Calculated properties

r2SCAN+rVV10 predicts that a surface Si atom (bonded to 2 Si, and to O and Ru of the adsorbate; 2.4 Å below the adsorbate-free surface's top heavy atom) beside reacted RuO4 (split into ORu (on Si) and 3 × O (on Si)) on Si(100)-(2×1) with every dimer capped by one NH$_2$ and one H, the NH$_2$ groups aligned on one side of the row (surface concentration Γ = 0.85 nm⁻²) (remark: other products may be lower) has a shortest bond length Si-Si of 2.34 Å, a longest bond length Si-Si of 2.53 Å, a bond length Si-O (to the adsorbate) of 1.71 Å and a bond length Si-Ru (to the adsorbate) of 2.45 Å.